Ta₂LiN₃ (P6₃/mcm, No. 193); r²SCAN; density: 11.29 g/cm3; formation energy ΔE_cp relative to the most competing phases: -2 meV per atom; cohesion energy: 6.66 eV/atom; D(E_F): 0.17 per eV per atom